{"compound": "chalcopyrite cadmium germanium phosphide", "method": "r2SCAN", "calculated density [g/cm3]": 4.57, "formation energy ΔEcp relative to the most competing phases [meV per atom]": -18, "cohesive energy [eV/atom]": 3.10, "expt.": "density 4.48 g/cm³ (chalcopyrite)"}
{"compound": "InB3O6", "space_group": "Pca21", "method": "r2SCAN", "calculated density [g/cm3]": 4.84, "formation energy ΔEcp relative to the most competing phases [meV per atom]": 105, "cohesive energy [eV/atom]": 6.11}
{"compound": "Li2B2S5", "space_group": "Cmcm", "method": "r2SCAN", "calculated density [g/cm3]": 1.82, "formation energy ΔEcp relative to the most competing phases [meV per atom]": 5, "cohesive energy [eV/atom]": 4.18}
{"compound": "Sn2P2S6", "space_group": "R-3", "method": "r2SCAN+rVV10", "calculated density [g/cm3]": 3.39, "formation energy ΔEcp relative to the most competing phases [meV per atom]": 65, "cohesive energy [eV/atom]": 3.61, "expt.": "Sn2P2S6 (Pc): density 3.54 g/cm³ (298 K)"}
{"compound": "Dy2NiRuO6", "space_group": "P21/c", "method": "r2SCAN", "calculated density [g/cm3]": 8.63, "formation energy ΔEcp relative to the most competing phases [meV per atom]": 4}
{"compound": "lithium ditungstate", "space_group": "P-1", "method": "r2SCAN", "calculated density [g/cm3]": 6.03, "formation energy ΔEcp relative to the most competing phases [meV per atom]": -3, "cohesive energy [eV/atom]": 5.93}
{"compound": "AgMg2GaS4", "space_group": "Pmn21", "method": "r2SCAN", "calculated density [g/cm3]": 3.32, "formation energy ΔEcp relative to the most competing phases [meV per atom]": 11, "cohesive energy [eV/atom]": 3.76}
{"compound": "EuB2O4", "space_group": "Pbcn", "method": "r2SCAN", "calculated density [g/cm3]": 4.62, "formation energy ΔEcp relative to the most competing phases [meV per atom]": 11, "cohesive energy [eV/atom]": 6.57, "expt.": "density 4.61 g/cm³"}
{"compound": "lanthanum gallium arsenide La2GaAs", "space_group": "Cmcm", "method": "r2SCAN", "calculated density [g/cm3]": 5.90, "formation energy ΔEcp relative to the most competing phases [meV per atom]": 19, "cohesive energy [eV/atom]": 4.64, "N(EF) [per eV per atom]": 0.50}
{"compound": "Hf-Ta-Mn compound Hf2TaMn3", "space_group": "P-3m1", "method": "PBEsol", "calculated density [g/cm3]": 13.26, "formation energy ΔEcp relative to the most competing phases [meV per atom]": 58, "N(EF) [per eV per atom]": 0.94}
{"compound": "sodium magnesium vanadium oxide NaMgVO4", "space_group": "Cmcm", "method": "r2SCAN+U", "calculated density [g/cm3]": 3.24, "formation energy ΔEcp relative to the most competing phases [meV per atom]": 7}
{"compound": "V3AsN", "space_group": "Cmcm", "method": "PBEsol", "calculated density [g/cm3]": 6.94, "formation energy ΔEcp relative to the most competing phases [meV per atom]": 25, "N(EF) [per eV per atom]": 0.92}